[r2SCAN] amorphous InGaZnO4 of low density (5.53 g/cm³), Ga atom (bonded to 5 O at 1.88 to 2.29 Å), defect-free, quenched sample 4 (remark: such values missed their lab check; a learned potential made the glass): ⁷¹Ga NMR quadrupolar coupling parameter C_Q = 6.6 MHz, asymmetry ηQ of the quadrupole coupling tensor = 0.55